Formula & Space group & System & Method & Result & measured \\
\hline
Mg3Al2Si3O12 & Ia-3d & - & r2SCAN & bulk modulus 175 GPa & bulk modulus = 176.6 GPa (pyrope, 298 K, adiabatic, Voigt-Reuss-Hill average) \\
V3Li5O8 & C2/m & - & r2SCAN+U & shear modulus 78 GPa; Young's modulus 192 GPa & - \\
Pt2B & P63/mmc & (10-10)-oriented surface & r2SCAN & work function 5.43 eV & - \\
Y4Rh3PtBiTe3 & R3m & - & r2SCAN+rVV10 & net magnetic moment 0.00 μB per atom & - \\
MoCrSrNaO6 & F-43m & - & a learned potential, on a structure that the potential relaxed and DFT didn't & volume by a learned potential, on a structure that it relaxed and DFT didn't 11.39 Å³ per atom; formation energy by a learned potential, on a structure that it relaxed and DFT didn't -2.446 eV per atom; energy above rivals by a learned potential, on a structure that it relaxed and DFT didn't 84 meV per atom & - \\
BaCu2O4 & Fmmm & - & r2SCAN+U & net magnetic moment 0.00 μB per atom & - \\
yttrium tungstate (Y2W3O12) & P21/c & - & r2SCAN & net magnetic moment 0.00 μB per atom & - \\
Ta3Ni2Nd3O14 & C2 & - & r2SCAN+U & shear modulus 94 GPa; Young's modulus 239 GPa & - \\
Al4Be6Si8C11N4 & Cm & - & r2SCAN+rVV10 & formation energy -0.59 eV per atom & - \\
NaCl-type zirconium monoarsenide & - & - & r2SCAN with the coupling to phonons & Sommerfeld coefficient γ in r2SCAN 4.57 mJ/(mol K²) & - \\
AgHfMgB3 & R-3m & - & r2SCAN & shear modulus 103 GPa; Young's modulus 249 GPa & - \\
WNbLiO6 & R3 & - & r2SCAN, of the electrons alone, at long wavelengths & birefringence 0.067; refractive index 2.269 & - \\
chalcopyrite silver indium telluride & - & temperature: 600, bands: hse06, carriers: holes, doping: 19 & AMSET without the carriers' screening of phonons (r2SCAN's bands fitted to HSE06's, with spin-orbit coupling) & Seebeck coefficient with 10¹⁹ holes per cm³ at 600 K by AMSET 358 μV/K; ratio of the best axis's peak power factor with holes at 600 K by AMSET to the worst axis's at that doping 1.0 & - \\
CuCd2AlTe4 & I-4 & - & HSE06 with spin-orbit coupling & calculated band gap 1.54 eV & - \\
MoWTe4 & Pmma & temperature: 600, bands: hse06, carriers: holes, doping: 19 & phonons at Γ and the response to a field (r2SCAN) & static permittivity, as AMSET was given it 14.8; polar phonon's effective energy 29 meV & - \\
Ge2Mo2N5 & P63/mmc & - & linear response in r2SCAN & electron-phonon coupling λ 0.37 & - \\